Simulation summary

- Mo (space group Im-3m), Ru_Mo-N_i pair, supercell with 108 lattice sites: RPBE on rescaled r²SCAN geometries (remark: not checked against measurements; the interaction reaches far, so further shells and periodic images may matter) binding energy (most stable structure identified, positive for attraction and negative for repulsion) 0.194 eV
- Cu (space group Fm-3m), substitutional-interstitial V-C pair (V on the Cu site), supercell with 108 lattice sites: PBEsol on rescaled r²SCAN geometries (remark: not checked against measurements) binding energy (most stable structure identified, positive for attraction and negative for repulsion) 1.157 eV
- Ru (space group P6_3/mmc), Al_Ru-N_i pair, supercell with 96 lattice sites: PBEsol on rescaled r²SCAN geometries (remark: not checked against measurements; the interaction reaches far, so further shells and periodic images may matter) binding energy (most stable structure identified, positive for attraction and negative for repulsion) 0.397 eV